Ti₂NbIn (Fm-3m), (110) surface plane, slab thickness = 9.2 Å / r2SCAN / electron work function: 4.33 eV
Y₂FeCo₃ (P6₃/mmc), (10-10) surface plane, slab thickness = 8.8 Å / r2SCAN / electron work function: 2.79 eV
Y₂ZrRh₃ (P-3m1), (10-10) surface plane, slab thickness = 4.1 Å / r2SCAN (remark: doubtful) / electron work function: 3.00 eV
TiTa (P4/mmm), (101) surface plane, slab thickness = 10.3 Å / WC / electron work function: 3.51 eV